DFT results

With r²SCAN, we obtain for Ra2PtH6 [No. 64] a minimum Pt–H interatomic distance of 1.65 Å and a minimum Ra–H interatomic distance of 2.73 Å.